Compound & Space group & Functional & Longest distance from Se to its first shell of neighbours [Å] \\
\hline
marcasite-type FeSe$_2$ & #58 & PBEsol & 2.563 \\